Task: estimate the MACE-MPA-0 (machine-learned potential) result for WInAl2 (space group I4/mmm, tetragonal).
Answer: lowest q = 0 optical phonon frequency ν_opt (minus sign if imaginary) 67.20 cm^-1

Q: What does HSE06 give for CoNi2Ga (space group P4/mmm, tetragonal) (uniaxial [001] strain of -2%) (remark: doubtful)?
A: The lowest q = 0 optical phonon frequency ν_opt (minus sign if imaginary) is 155.1 cm^-1.

Task: estimate the PBEsol result for rhombohedral LaAlO3 (sheared by +0.75% between the [1-100] and [11-20] axes) (remark: doubtful: the cell may not be fully relaxed).
Answer: lowest q = 0 optical phonon frequency ν_opt (minus sign if imaginary) 22.27 cm^-1

Q: What does PBEsol give for TaGeP (space group P4/nmm, tetragonal)?
A: The lowest q = 0 optical phonon frequency ν_opt (minus sign if imaginary) is 90.91 cm^-1.

Task: estimate the PBEsol result for InAl3P3Bi (space group P3m1, trigonal) (at 1.5 GPa).
Answer: lowest q = 0 optical phonon frequency ν_opt (minus sign if imaginary) 33.06 cm^-1

Q: What does SevenNet-l3i5 (machine-learned potential) give for Mg3Te2Se (space group Immm)?
A: The lowest q = 0 optical phonon frequency ν_opt (minus sign if imaginary) is 22.11 cm^-1.

Q: What does HSE06 give for Hf3Co (space group P4/mmm, tetragonal)?
A: The lowest q = 0 optical phonon frequency ν_opt (minus sign if imaginary) is 74.41 cm^-1.

Task: estimate the PET-MAD-S 1.6 (machine-learned potential) result for Ag2HgSnS3Se (space group Cm, monoclinic).
Answer: lowest q = 0 optical phonon frequency ν_opt (minus sign if imaginary) 20.95 cm^-1

Task: estimate the PBEsol result for BaB2GeO6 (space group R-3, rhombohedral) (uniaxial [0001] strain of +1.5%).
Answer: lowest q = 0 optical phonon frequency ν_opt (minus sign if imaginary) 96.71 cm^-1, mean high-frequency relative permittivity 3.343, static refractive index n(0) averaged over directions 1.828 and refractive index difference n_e − n_o -0.102

Q: What does r2SCAN give for TaVCu6Zn4 (space group I4/mmm, tetragonal) (sheared by +1.2% between the [110] and [001] axes)?
A: The lowest q = 0 optical phonon frequency ν_opt (minus sign if imaginary) is 87.23 cm^-1.

Task: estimate the PBEsol result for SrAgGa2Sn (space group Imm2).
Answer: lowest q = 0 optical phonon frequency ν_opt (minus sign if imaginary) 38.55 cm^-1

Task: estimate the PBEsol result for Zr2ZnIn (space group Cmmm, orthorhombic).
Answer: lowest q = 0 optical phonon frequency ν_opt (minus sign if imaginary) 63.33 cm^-1, total EPC strength λ 0.395 and electron mean free path λ (300 K) 5.880 nm

Task: estimate the PET-OMAD-S (machine-learned potential) result for In2Ga2As3Sb (space group P3m1, trigonal) (uniaxial [1-100] strain of -1.6%).
Answer: lowest q = 0 optical phonon frequency ν_opt (minus sign if imaginary) 28.06 cm^-1

Q: What does PET-OMAD-S (machine-learned potential) give for double perovskite MgLa2GeO6 (at 5 GPa)?
A: The lowest q = 0 optical phonon frequency ν_opt (minus sign if imaginary) is 101.3 cm^-1.

Task: estimate the r2SCAN result for SnV3C2Ge2 (space group Pmm2) (remark: doubtful).
Answer: lowest q = 0 optical phonon frequency ν_opt (minus sign if imaginary) 24.23 cm^-1

Q: What does r2SCAN give for Zr2TiPt3GeSi2 (space group Imm2, orthorhombic) (sheared by +0.75% between the [010] and [001] axes)?
A: The lowest q = 0 optical phonon frequency ν_opt (minus sign if imaginary) is 95.46 cm^-1, the mean high-frequency relative permittivity is 15.81 and the static refractive index n(0) averaged over directions is 3.976.

Q: What does r2SCAN give for Cu2HgSnSe2Te2 (space group Fmm2, orthorhombic) (uniaxial [010] strain of +1%)?
A: The lowest q = 0 optical phonon frequency ν_opt (minus sign if imaginary) is 30.86 cm^-1.

Task: estimate the PBEsol result for CsHgInI6 (space group P312, trigonal).
Answer: lowest q = 0 optical phonon frequency ν_opt (minus sign if imaginary) 19.49 cm^-1, mean high-frequency relative permittivity 4.249 and static refractive index n(0) averaged over directions 2.061

Q: What does HSE06 give for Cs2TlCl3 (space group Immm, orthorhombic) ((001) biaxial strain, ε = +0.75%)?
A: The lowest q = 0 optical phonon frequency ν_opt (minus sign if imaginary) is -49.80 cm^-1.

Q: What does rVV10 give for ZrSHCl (space group R3m)?
A: The lowest q = 0 optical phonon frequency ν_opt (minus sign if imaginary) is 176.2 cm^-1.

Q: What does PET-OMAD-S (machine-learned potential) give for TiMoPt2Al4 (space group Pmmm, orthorhombic)?
A: The lowest q = 0 optical phonon frequency ν_opt (minus sign if imaginary) is 87.43 cm^-1.

Task: estimate the PBEsol result for Rb2NbSeCl5 (space group I4mm) (at 4 GPa).
Answer: lowest q = 0 optical phonon frequency ν_opt (minus sign if imaginary) 44.22 cm^-1

Task: estimate the MACE-MPA-0 (machine-learned potential) result for ZnMg4Se2Te3 (space group I-4m2).
Answer: lowest q = 0 optical phonon frequency ν_opt (minus sign if imaginary) 39.01 cm^-1

Task: estimate the HISS result for MnIr2Al (space group Fm-3m, cubic) (cell parameters taken from MnCo2Al).
Answer: lowest q = 0 optical phonon frequency ν_opt (minus sign if imaginary) 167.4 cm^-1

Q: What does r2SCAN give for LuMoO4Br (space group P-1, triclinic) (uniaxial [001] strain of +1.6%)?
A: The lowest q = 0 optical phonon frequency ν_opt (minus sign if imaginary) is 52.93 cm^-1.

Q: What does PBEsol give for LiSn2Br5 (space group P1, triclinic)?
A: The lowest q = 0 optical phonon frequency ν_opt (minus sign if imaginary) is 32.73 cm^-1, the mean high-frequency relative permittivity is 5.383 and the static refractive index n(0) averaged over directions is 2.320.

Q: What does PBEsol give for TeO2 (space group Fdd2) (at 10 GPa)?
A: The lowest q = 0 optical phonon frequency ν_opt (minus sign if imaginary) is 142.5 cm^-1.

Task: estimate the r²SCAN+D3(BJ) result for HfPt2S5Se (space group P3m1, trigonal).
Answer: lowest q = 0 optical phonon frequency ν_opt (minus sign if imaginary) 23.38 cm^-1

Task: estimate the PET-OMat-S (machine-learned potential) result for Ti3N (space group P6322, hexagonal).
Answer: lowest q = 0 optical phonon frequency ν_opt (minus sign if imaginary) 145.1 cm^-1

Q: What does r2SCAN give for Ca2CdSbBi (space group Cmc21, orthorhombic)?
A: The lowest q = 0 optical phonon frequency ν_opt (minus sign if imaginary) is 41.30 cm^-1, the average κ_L at 300 K is 0.724 W m⁻¹ K⁻¹ and the directionally averaged lattice thermal conductivity at 300 K without isotope scattering is 0.728 W m⁻¹ K⁻¹.

Q: What does HSE06 give for TaNi2Al (space group P4/mmm, tetragonal)?
A: The lowest q = 0 optical phonon frequency ν_opt (minus sign if imaginary) is 139.7 cm^-1.

Q: What does PBEsol give for RbKSb2F8 (space group C2, monoclinic)?
A: The lowest q = 0 optical phonon frequency ν_opt (minus sign if imaginary) is 31.65 cm^-1, the mean high-frequency relative permittivity is 2.433 and the static refractive index n(0) averaged over directions is 1.560.